Simulation summary

Task: estimate the DFT-PBEsol result for ScAl₃Ir₄ (#229).
Answer: DOS within ~0.4 eV of E_F 0.238 states/eV per atom, Voigt–Reuss–Hill shear modulus 114.5 GPa, Young's modulus E in the Hill approximation 294.5 GPa, highest Γ-point phonon frequency of the simulation cell 351.8 cm⁻¹, ScIr–AlIr mixing energy (Pm-3m endmembers as reference) 2.111 meV per atom and ν (Hill average) 0.286

Task: estimate the DFT-PBEsol result for ordered In₀.₂₅Ga₀.₂₅Al₀.₅Sb₀.₅As₀.₅ (#8) (uniaxially strained by +1.2% along [010]).
Answer: theoretical band gap 0.23 eV

Task: estimate the DFT-r2SCAN result for ordered Hg₀.₂Cd₀.₈Se₀.₂Te₀.₈ (#160) (+1.5% (0001) biaxial strain).
Answer: theoretical minimum direct band gap 0.411 eV

Q: What does PET-MAD-S 1.6 (machine-learned potential) give for Ta₂WNb₃ (#38)?
A: The V/N is 17.8 Å^3/atom.

Q: What does DFT (LDA) give for Ba2Ti3O8 (C2/m) (remark: doubtful: it includes the strain energy of another functional's geometry)?
A: The formation energy per atom is -3.37 eV atom⁻¹.

Q: What does GW (G0W0@PBEsol) give for InGaBP3 (P3m1) (-2% uniaxial strain along [0001])?
A: The theoretical band gap is 0.65 eV.

Task: estimate the TASK result for AlScGe2O7 (C2).
Answer: theoretical minimum direct band gap 6.104 eV

Task: estimate the evGW@r2SCAN result for BeCd2Te3 (P3m1).
Answer: theoretical band gap 2.34 eV

Task: estimate the PBEsol+D3(BJ) result for ordered Mg₂Sn₀.₅Si₀.₅O₄ (#82).
Answer: electron effective mass 0.38 m0

Q: What does vdW-DF2 give for HgGaBr₄ (#2) (at p = 1.5 GPa)?
A: The theoretical minimum direct band gap is 2.379 eV.

Q: What does DFT-PBEsol give for GeSiO4 (Cmmm)?
A: The theoretical band gap is 2.90 eV.

Q: What does DFT-PBEsol give for LiZrNO (P-6m2)?
A: The static ε_r is 22.3.

Task: estimate the DFT (LDA) result for rutile-type RuO₂ (sheared by +3.38% between the [100] and [001] axes).
Answer: DOS within ~0.2 eV of E_F 0.583 states/eV per atom, strain energy 4.207 meV per atom and shear component of the stress tensor 3.962 GPa

Q: What does DD-r2SCANH give for tetragonal PbTiO₃ (uniaxially strained by -2% along [100])?
A: The theoretical minimum direct band gap is 4.250 eV.

Task: estimate the GFN1-xTB (tight binding) result for ordered Ge₀.₂₅Si₀.₇₅ (#115) (uniaxially strained by +2.4% along [100]).
Answer: strain energy 4.407 meV per atom and σ (uniaxial, tension positive) 2.573 GPa

Task: estimate the r2SCAN+SOC result for NbW₂Mo₅ (#139).
Answer: formation energy per atom -0.05 eV atom⁻¹

Q: What does DFT-r2SCAN give for Ga₃VO₇ (#160) ((11-20) in-plane biaxial strain of +2%, no out-of-plane cell relaxation)?
A: The static ε_r is 10.2.

Task: estimate the DFT-r2SCAN result for IrPSe (Pmn21).
Answer: m_h* (harmonic average over directions) 0.343 m0

In experiments on unstrained MgSe (zincblende, F-43m), the band gap is 4.0 eV.
Q: What does DFT-PBEsol give for NaCl-type MgSe (-1% (001) biaxial strain)?
A: The theoretical minimum direct band gap is 2.570 eV.

Task: estimate the SevenNet-l3i5 (machine-learned potential) result for Sc3AgAl2 (P4/mmm).
Answer: C44 40.46 GPa, ν (Hill average) 0.400, polycrystalline longitudinal sound velocity 4.792 km s⁻¹, polycrystalline transverse sound velocity 1.956 km s⁻¹ and elastic-constant Debye temperature T_D 243.9 K

Task: estimate the rVV10 result for SiGeCl4 (Pmn21) (+3% biaxial strain in the (100) plane).
Answer: V/N 29.6 Å^3/atom

Q: What does PET-OMat-S (machine-learned potential) give for Ge₃SeTe₂ (#156) ((0001) in-plane biaxial strain of +2.4%, no out-of-plane cell relaxation)?
A: The strain energy is 8.810 meV per atom and the average in-plane stress (tensile positive) is 2.124 GPa.

Task: estimate the LDA (VWN) result for Ag₂CaSnS₄ (#121).
Answer: theoretical band gap 0.86 eV

Task: estimate the evGW0@PBEsol result for LiZn₂AlO₄ (#121).
Answer: theoretical band gap 4.99 eV

Q: What does DFT-PBEsol give for ordered CuSnAs₁.₅Sb₀.₅ (#5)?
A: The DOS within ~0.2 eV of E_F is 0.448 states/eV per atom.

Q: What does DFT (LDA) give for TiMoS3Se (P3m1)?
A: The DOS within ~0.2 eV of E_F is 0.373 states/eV per atom.

Q: What does HSE12 give for BaLaZn4 (P6/mmm)?
A: The theoretical band gap is 0.00 eV.

Task: estimate the MACE-MPA-0 (machine-learned potential) result for Y₄PAsBiSb (#10).
Answer: V/N 27.1 Å^3/atom

Q: What does DFT-PBEsol give for NbLiCu₄ (#216)?
A: The polarization-averaged intraband plasma energy is 3.053 eV, the directionally averaged resistivity–mean free path product is 14.90 10⁻¹⁶ Ω m², the ν (Hill average) is 0.307, the polycrystalline longitudinal sound velocity is 5.429 km s⁻¹, the polycrystalline transverse sound velocity is 2.865 km s⁻¹ and the elastic-constant Debye temperature T_D is 406.4 K.

Q: What does DFT-HSE06 give for Nb2C (P-3m1) (+0.8% biaxial strain in the (10-10) plane)?
A: The DOS within ~0.2 eV of E_F is 0.222 states/eV per atom, the mean Fermi speed is 3.709 10⁵ m/s, the strain energy is 1.938 meV per atom and the average in-plane stress (tensile positive) is 3.234 GPa.

Task: estimate the HSEsol result for Mo₂InSn₃ (#42).
Answer: theoretical band gap 0.00 eV

Q: What does DFT-PBEsol give for VMoSb4 (Cm)?
A: The V/N is 20.6 Å^3/atom.